r²SCAN gives GeNi$_5$Ti (No. 123) a quadrupole coupling size (Ge) of 8.57 MHz and a highest NQR line (Ge) of 1.43 MHz. r2SCAN+rVV10 shifted to the HSE06 gap gives F$_8$O$_2$V$_2$Zn (No. 2) a refractive index at long wavelengths of 1.67, an electronic permittivity of 2.79, a refractive index at 589 nm of 1.70, a birefringence at long wavelengths of 0.179, a birefringence at 589 nm of 0.187 and a Abbe number of 35. r²SCAN predicts that Au$_3$Ba$_2$In (No. 69) has a density of 9.09 g/cm³. r²SCAN gives CoCuNbRh (No. 216) a volume of 13.5 Å³ per atom. r²SCAN gives MgSe$_5$Zn$_4$ (No. 156) an elastic constant (C11) of 97.9 GPa, an elastic constant (C12) of 46.4 GPa, an elastic constant (C13) of 36.1 GPa, an elastic constant (C33) of 117 GPa, an elastic constant (C44) of 20.8 GPa and an elastic constant (C14) of -0.3 GPa. r²SCAN predicts that BaCaPd4 (F-43m) has a colour CIELAB (L*) of 81, a colour CIELAB (a*) of -4, a colour CIELAB (b*) of 15 and a colour CIELAB (C*) of 16. r2SCAN+U shifted to the HSE06 gap gives Ba$_2$CeO$_6$W (No. 2) a refractive index at 589 nm (at 36° from a) of 2.18, a refractive index at 589 nm (at 16° from c) of 2.21 and a refractive index at 589 nm (at 54° from b) of 2.21. r²SCAN predicts that BLaN (No. 63) has a mean Bader charge (La) of 1.73 e, a mean Bader charge (B) of 0.33 e and a mean Bader charge (N) of -2.06 e. r²SCAN predicts that Co2HfGe (Cmcm) has a formation energy of -0.42 eV per atom. r²SCAN predicts that Ca$_3$Ga$_8$Mg$_3$ (No. 71) has a mean Bader charge (Ca) of 1.35 e and a mean Bader charge (Ga) of -0.92 e. r²SCAN predicts that Ba$_4$O$_{12}$Pu$_3$Zn (No. 2) has an energy above hull of 19 meV/atom, a cohesive energy of 5.70 eV/atom, a density of 8.03 g/cm³ and a formation energy with spin-orbit coupling of -3.075 eV/atom. HSE06 gives Au$_3$LaPd (No. 11) a theoretical band gap of 0.00 eV.